Simulation summary

compound & space group & system & method & result \\
\hline
MgZn2S2Te & Imm2 & - & r2SCAN+D4 & volume per atom 23.3 Å³ per atom \\
V$_{3}$TaO$_{10}$ & P$\bar{4}$m2 & N substituting for O (N$_{\mathrm{O}}$) (next to 1 V), x_N = 5% & rVV10 & net spin magnetization integrated over the cell 1 μB; largest local spin magnetic moment μ$_{spin}$ 0.440 μB \\